DFT results

SiCl<sub>2</sub>F<sub>2</sub> on the Si-terminated C49-TiSi<sub>2</sub>(021) surface (a < c < b) by rev-vdW-DF2 => longest F-Si bond length in the adsorbate 1.59 angstrom, r(Si–Cl) within the adsorbate 2.02 angstrom